- gaseous Ni(O2CH)2, name: bis(formato)nickel: ωB97M-V//ωB97X-D3(BJ) (remark: not checked against measurements) anion vertical electron detachment energy (VEDE) 2.29 eV
- gaseous CoF(OH), name: fluoro(hydroxo)cobalt: B2GP-PLYP-D3(BJ)//ωB97X-D3(BJ) (remark: not checked against measurements; spin-contaminated) anion vertical electron detachment energy (VEDE) 1.53 eV
- gaseous TaMe4, name: tetramethyltantalum: r2SCAN-D4//ωB97X-D3(BJ) (remark: not checked against measurements) anion vertical electron detachment energy (VEDE) 0.46 eV
- gaseous Co(NMe2), name: (dimethylamido)cobalt: B2GP-PLYP-D3(BJ)//ωB97X-D3(BJ) (remark: not checked against measurements) anion vertical electron detachment energy (VEDE) 1.13 eV
- gaseous Si(iBu)F3, name: trifluoro(isobutyl)silane: PBE0-D3(BJ)//ωB97X-D3(BJ) (remark: not checked against measurements; the ion is at best metastable) anion vertical electron detachment energy (VEDE) 1.75 eV
- gaseous SiH3Cl, name: chlorosilane: r2SCAN-D4//ωB97X-D3(BJ) (remark: not checked against measurements; the ion is at best metastable) anion vertical electron detachment energy (VEDE) 1.93 eV
- gaseous PdH2, name: palladium dihydride: CCSD(T)//ωB97X-D3(BJ) (remark: not checked against measurements) anion vertical electron detachment energy (VEDE) 2.74 eV
- gaseous Ni(iPr-amd), name: (N,N'-diisopropylacetamidinato)nickel: PBE0-D3(BJ)//ωB97X-D3(BJ) (remark: not checked against measurements; lacks the spin-orbit correction; not a one-electron transition, so may not be a spectrum's first strong band) anion vertical detachment energy (after anion rearrangement) 1.44 eV
- gaseous IrMe3, name: trimethyliridium: ωB97M-V//ωB97X-D3(BJ) (remark: not checked against measurements; spin-contaminated) anion vertical electron detachment energy (VEDE) 1.66 eV
- gaseous B(PH3), name: (phosphine)boron: B2GP-PLYP-D3(BJ)//ωB97X-D3(BJ) (remark: not checked against measurements) anion vertical electron detachment energy (VEDE) 1.02 eV
- gaseous GaMe3(SMe2), name: (dimethyl sulfide)trimethylgallium: PBE0-D3(BJ)//ωB97X-D3(BJ) (remark: not checked against measurements; not a one-electron transition, so may not be a spectrum's first strong band) vertical detachment energy of the anion (weakly bound fragments) 3.15 eV
- gaseous RhClBr2, name: dibromochlororhodium: CCSD(T)//ωB97X-D3(BJ) (remark: not checked against measurements; a ground state's spin is unsure; not a one-electron transition, so may not be a spectrum's first strong band) anion vertical electron detachment energy (VEDE) 4.60 eV
- gaseous FeH2(CO)4, name: tetracarbonyldihydridoiron: r2SCAN-D4//ωB97X-D3(BJ) (remark: not checked against measurements; the double hybrid and the other functionals disagree) anion vertical detachment energy (after anion rearrangement) 2.81 eV
- gaseous PtOCl, name: chlorooxoplatinum: PBE0-D3(BJ)//ωB97X-D3(BJ) (remark: not checked against measurements) anion vertical electron detachment energy (VEDE) 3.68 eV
- gaseous SeI3, name: selenium triiodide: B2GP-PLYP-D3(BJ)//ωB97X-D3(BJ) (remark: not checked against measurements; an electronic state is unsure; probably a little low, as the bonds to iodine come out too short) anion vertical electron detachment energy (VEDE) 4.37 eV
- gaseous IrO3, name: iridium trioxide: B2GP-PLYP-D3(BJ)//ωB97X-D3(BJ) (remark: not checked against measurements; the double hybrid and the other functionals disagree) anion vertical electron detachment energy (VEDE) 4.20 eV
- gaseous WOI, name: iodooxotungsten: ωB97M-V//ωB97X-D3(BJ) (remark: not checked against measurements; a ground state's spin is unsure; probably a little low, as the bonds to iodine come out too short) anion vertical electron detachment energy (VEDE) 2.09 eV
- gaseous pyridazine: B2GP-PLYP-D3(BJ)//ωB97X-D3(BJ) (remark: not checked against measurements; more diffuse functions might bind the anion more; the ion is at best metastable) anion vertical electron detachment energy (VEDE) -0.07 eV
- gaseous Rh(NH3), name: amminerhodium: B2GP-PLYP-D3(BJ)//ωB97X-D3(BJ) (remark: not checked against measurements; spin-contaminated; more diffuse functions might bind the anion more; the ion is at best metastable) anion vertical electron detachment energy (VEDE) 0.02 eV
- gaseous PdCp(OH), name: (cyclopentadienyl)(hydroxo)palladium: PBE0-D3(BJ)//ωB97X-D3(BJ) (remark: not checked against measurements) anion vertical electron detachment energy (VEDE) 2.23 eV
- gaseous RuHF, name: fluorohydridoruthenium: CCSD(T)//ωB97X-D3(BJ) (remark: not checked against measurements) anion vertical electron detachment energy (VEDE) 1.99 eV
- gaseous Mo(NtBu)(NH2)2, name: diamido(tert-butylimido)molybdenum: B2GP-PLYP-D3(BJ)//ωB97X-D3(BJ) (remark: not checked against measurements; spin-contaminated) anion vertical electron detachment energy (VEDE) 0.92 eV
- gaseous GeMe3Cl, name: chlorotrimethylgermane: r2SCAN-D4//ωB97X-D3(BJ) (remark: not checked against measurements; the ion is at best metastable) vertical detachment energy of the anion (weakly bound fragments) 3.21 eV
- gaseous ZnEtI, name: ethyliodozinc: CCSD(T)//ωB97X-D3(BJ) (remark: not checked against measurements; probably a little low, as the bonds to iodine come out too short) anion vertical electron detachment energy (VEDE) 1.39 eV
- gaseous 4-NCC6H4NH2, name: 4-aminobenzonitrile: r2SCAN-D4//ωB97X-D3(BJ) (remark: not checked against measurements; more diffuse functions might bind the anion more; the ion is at best metastable) anion vertical electron detachment energy (VEDE) 0.32 eV
- gaseous SiF3(NEt2), name: (diethylamino)trifluorosilane: B2GP-PLYP-D3(BJ)//ωB97X-D3(BJ) (remark: not checked against measurements; the ion is at best metastable) anion vertical electron detachment energy (VEDE) 1.64 eV
- gaseous Rh(hfac), name: (hexafluoroacetylacetonato)rhodium: B2GP-PLYP-D3(BJ)//ωB97X-D3(BJ) (remark: not checked against measurements) anion vertical electron detachment energy (VEDE) 1.63 eV
- gaseous C3F6, name: hexafluoropropene: PBE0-D3(BJ)//ωB97X-D3(BJ) (remark: not checked against measurements) anion vertical electron detachment energy (VEDE) 2.09 eV
- gaseous MoF5(SMe), name: pentafluoro(methanethiolato)molybdenum: ωB97M-V//ωB97X-D3(BJ) (remark: not checked against measurements; spin-contaminated) anion vertical electron detachment energy (VEDE) 4.44 eV
- gaseous CH2(SiCl3)2, name: bis(trichlorosilyl)methane: B2GP-PLYP-D3(BJ)//ωB97X-D3(BJ) (remark: not checked against measurements) anion vertical electron detachment energy (VEDE) 2.88 eV
- gaseous Bi(NH2)3, name: triamidobismuth: CCSD(T)//ωB97X-D3(BJ) (remark: not checked against measurements; the ion is at best metastable) anion vertical electron detachment energy (VEDE) 0.90 eV
- gaseous FeI(CO)3, name: tricarbonyliodoiron: ωB97M-V//ωB97X-D3(BJ) (remark: not checked against measurements; a ground state's spin is unsure; probably a little low, as the bonds to iodine come out too short) anion vertical electron detachment energy (VEDE) 3.07 eV